Task: estimate the B2GP-PLYP-D3(BJ)//ωB97X-D3(BJ) result for the gas-phase dissociation GeH3(vinyl) → GeH2(vinyl) + H (remark: not checked against measurements).
Answer: bond strength (BDE, 0 K) 3.46 eV

Q: What does transition-state theory on r2SCAN+rVV10 give for the reaction [C4H7O]* + Mo(PhEt)2 → [C4H7O]Mo(PhEt)* + PhEt (Mo(PhEt)2 = bis(ethylbenzene)molybdenum) at a full inhibitor layer of butanal (bound by butanal → C4H7O* + ½ H2; 5.6 per nm²) on bare TiN(100) slab (1.78 nm² slab cell, gas phase at 10 Pa) (remark: not checked against measurements; a higher saddle may lie on the way; from a constrained structure, not a true saddle; with estimated vibrations)?
A: The log10 of the reaction probability at 250 °C is -44.5.

Task: estimate the r2SCAN+rVV10 result for a single Sb adatom on Cu(111).
Answer: d_min(adatom–Cu) at the lowest-energy adsorption site 2.51 Å, elevation above the unadsorbed surface's outermost atom at the energetically lowest site 2.00 Å, QTAIM (Bader) charge at the minimum-energy site 0.07 e, magnitude of the Hirshfeld atomic spin population N↑ − N↓ of the adatom at the minimum-energy site 0.00 μ_B and hcp-hollow energy minus fcc-hollow energy 0.025 eV

Q: What does HSE06 ΔSCF on r2SCAN+rVV10 geometries give for a Cl atom (in AlCl; bonded to Al) of reacted AlCl (turned into AlClHO (with OH from the slab, on O and Si)) on α-cristobalite SiO2(101) with 4.9 single silanols per nm² (coverage 0.61 per nm²) (remark: its lab check passed, but had no case like this; other products may be lower)?
A: The Cl 2p3/2 binding energy (referenced to the vacuum level of the adsorbate-free surface, calibrated to one measured line) is 204.67 eV.